Simulation summary

| Formula | Symmetry | Functional | Result |
|---|---|---|---|
| ReCaRa$_2$O$_6$ | Fm$\bar{3}$m | r2SCAN | electric field gradient V$_{zz}$ at Ra 0.00 ×10²¹ V/m²; electric field gradient V$_{zz}$ at Ca 0.00 ×10²¹ V/m²; electric field gradient V$_{zz}$ at Re 0.00 ×10²¹ V/m²; electric field gradient V$_{zz}$ at O 1.83 ×10²¹ V/m²; asymmetry parameter of the electric field gradient at O 0.00; absolute value of eQV_zz/h at the oxygen nucleus 1.13 MHz |
| GaNi$_3$Ti$_4$ | R$\bar{3}$m | r2SCAN | average Bader charge of Ti 1.24 e; average Bader charge of Ni -1.36 e; average Bader charge of Ga -0.86 e |
| MgCsAsS$_3$ | P2$_1$/m | r2SCAN+rVV10 | electric field gradient V$_{zz}$ at Cs -9.44 ×10²¹ V/m²; asymmetry parameter of the electric field gradient at Cs 0.40; absolute value of eQV_zz/h at the cesium nucleus 0.783 MHz; highest pure quadrupole resonance frequency of cesium 0.165 MHz; electric field gradient V$_{zz}$ at As -15.9 ×10²¹ V/m²; asymmetry parameter of the electric field gradient at As 0.07 |
| MnNbP$_2$O$_8$ | P2$_1$/m | r2SCAN+U | convex hull distance ΔE$_{hull}$ 86 meV/atom; mass density 3.77 g/cm3 |
| Sn$_6$Au$_2$Pt | P$\bar{3}$1m | r2SCAN | L* (CIELAB colour) 87; CIELAB red-green coordinate a* -1; yellowness (b*) 0.00; C* 1 |
| IrMnZnO$_6$ | P$\bar{3}$1c | r2SCAN+U | Mn–O nearest-neighbor distance 1.89 Å; Ir–O nearest-neighbor distance 1.93 Å; Zn–O nearest-neighbor distance 2.11 Å |
| Al$_2$AuPd$_8$ | Immm | r2SCAN | palladium 4d occupation number per atom 9.4; occupied Pd 4d band center relative to the Fermi level -2.59 eV; gold 5d occupation number per atom 9.7; occupied Au 5d band center relative to the Fermi level -4.29 eV; aluminum 3p occupation number per atom 1.9; occupied Al 3p band center relative to the Fermi level -3.73 eV |
| ZnFe$_2$As$_2$O$_{10}$H$_2$ | P2$_1$/c | r2SCAN+U | average Bader charge of Zn 1.42 e; average Bader charge of Fe 2.01 e; average Bader charge of H 0.62 e; average Bader charge of As 2.88 e; average Bader charge of O -1.24 e |